Calculated properties

Crystal  Method  Remark  Gibbs free energy change on adsorption (harmonic) at 200 °C and 10 Pa [eV]  Gibbs free energy change on adsorption (harmonic) at 300 °C and 10 Pa [eV]  Gibbs free energy change on adsorption (harmonic) at 400 °C and 10 Pa [eV]
P(CH$_{3}$)$_{3}$ on the Al/Cu-terminated η2-CuAl(001) surface, with a the longest and b the shortest cell axis  optB88-vdW//rev-vdW-DF2  the same calculation in rev-vdW-DF2 missed its lab check on binding energies  -0.18  0.06  0.30
AlF adsorbed on Al-terminated Ni2Al3(10-11)  optB88-vdW//rev-vdW-DF2  the same calculation in rev-vdW-DF2 missed its lab check on binding energies  -0.83  -0.60  -0.37